tetragonal ordered Ba0.5Sr0.5TiO3 in P4/mmm, -3% (110) biaxial strain / PBE / strain along the (110) plane normal 1.830 %
tetragonal Na2Ti2Sb2O in I4/mmm, +2.4% (110) biaxial strain / PBE / strain along the (110) plane normal -1.695 %
tetragonal Ti5C2N3 in I4/mmm, +1% (110) biaxial strain / PBEsol / strain along the (110) plane normal -0.410 %
Pt5InP in P4/mmm, +1% biaxial strain in the (110) plane / PBE / strain along the (110) plane normal -0.688 %
tetragonal rutile vanadium(IV) oxide, +1.5% (110) biaxial strain / PBEsol / strain along the (110) plane normal -0.548 %
rutile chromium(IV) oxide in P42/mnm, -1.6% (110) biaxial strain / PBEsol / strain along the (110) plane normal 0.698 %
SnSi3 in P-4m2, -1% biaxial strain in the (110) plane / PBE / strain along the (110) plane normal 0.798 %
tetragonal Li2La2Ti3O10 in I4/mmm, -0.75% (110) biaxial strain / PBEsol / strain along the (110) plane normal 0.482 %